Computed values

With HSE06, we obtain for rhombohedral LiY$_{2}$CuTe$_{4}$ (R3m, #160) a theoretical bandgap energy of 1.16 eV.